Calculated properties

compound  symmetry  method  LiBaBi–LiBaSb mixing energy (P4/nmm endmembers as reference) [meV per atom]
Li4Ba4BiSb3  I4mm  DFT-HSE06  1.079